First-principles data

When KNa(IO3)2 (R3) is calculated with an optimally tuned hybrid (PBE-based), the tuned fraction of short-range exact exchange is 28.7 % and the spread of the Wannier function used for tuning is 2.38 Å².